DFT results

low-density non-crystalline InGaZnO4 (mass density 5.24 g/cm³), In atom (neighbours O at 2.07, 2.07, 2.13, 2.18 and 2.25 Å; nearest metal Ga at 2.92 Å; 4.97 Å from the defect) at an O vacancy (charge +1; the missing O was bonded to 1 In and 2 Zn; nearest metals Zn at 2.0 Å, In at 2.2 Å, Zn at 2.9 Å, Ga at 3.1 Å and Ga at 3.3 Å)
functional: LAK on r2SCAN geometries
remark: a learned potential made the glass; it may ionize in a larger cell; this form is never the stable one in HSE06
net s spin on the atom (in its PAW sphere): 0.007 electrons
net p spin on the atom (in its PAW sphere): 0.001 electrons
net d spin on the atom (in its PAW sphere): 0.000 electrons